Computed values

compound & system & functional & remark & quadrupole coupling C_Q of ¹⁷O [MHz] & field-gradient asymmetry η \\
\hline
amorphous InGaZnO₄ with a low mass density of 5.53 g cm⁻³ & O atom (of a hydroxyl; neighbours Ga at 1.94 Å (which has 5 O), In at 2.22 Å (6 O), In at 2.53 Å (6 O); H at 0.999 Å; 1.0 Å from the defect) at interstitial H (charge -1; as a hydroxyl; nearest metals In at 2.5 Å, Ga at 2.6 Å, In at 2.8 Å, In at 2.8 Å and Zn at 2.9 Å) & LAK on r2SCAN geometries & such values missed their lab check; a learned potential made the glass; it may ionize in a larger cell; metals trap two of the electrons, and in HSE06 such forms are almost never as stable as charge +1 & -5.00 & 0.43 \\